Simulation summary

formula & symmetry & case & functional & remark & net reaction energy per atom removed [eV] \\
\hline
amorphous form of AlOF & - & reaction Al* + 3 F* + CO(g) → Al vacancy + AlF3(CO)(g) at a top Al atom (originally bonded to 4 F and 2 O), in a rebuilt form of the surface, 1.39 nm² cell & HSE06-D3(BJ)//r2SCAN+rVV10 & not checked against measurements; one site of one small amorphous model & 4.59 \\
crystalline SnF$_{4}$ & I4/mmm & etch reaction SnF4(s) + 3 Hhfac(g) → SnF(hfac)3(g) + 3 HF(g) & r2SCAN+rVV10 & - & 1.59 \\